formula, symmetry, case, functional, remark, result, measured
Na2ZnGe2Se6, Fmmm, "As substituting for Se (2-fold site), 1 in 24", HSE06, -, calculated largest E_g near the Fermi energy 1.180 eV; calculated energy gap between occupied and unoccupied states 1.180 eV; total spin magnetic moment of the cell 1 μ_B; largest local spin magnetic moment μ_spin 0.446 μ_B, undoped Na2ZnGe2Se6 (tetragonal): band gap = 2.36 eV
triclinic SbAuF6, #2, "neutral v_Au center, 32-atom supercell", PBEsol, doubtful, calculated largest E_g near the Fermi energy 1.974 eV, -
orthorhombic Mg2SiO4, #70, -, HSEsol, -, calculated largest E_g near the Fermi energy 5.876 eV; calculated energy gap between occupied and unoccupied states 5.876 eV, "Mg2SiO4 (forsterite, Pnma): band gap = 8.7 eV (300 K, normal-incidence specular reflectance)"
tetragonal Cu2GaAlSe4, #121, -, CAM-B3LYP, -, calculated largest E_g near the Fermi energy 3.977 eV; calculated energy gap between occupied and unoccupied states 3.977 eV, "CuAl0.5Ga0.5Se2 (alloy): band gap = 2.21 eV (single crystal, 10 K, from A exciton series, wavelength-modulated reflectivity)"